Computed values

orthorhombic ordered Cs1.5Na1.5H2F [Amm2, #38] | PBEsol (remark: doubtful: the cell and its end members may not have kept one structure) | enthalpy of mixing ΔH_mix from the I4/mmm end members Cs3H2F and Na3H2F: 119.0 meV/atom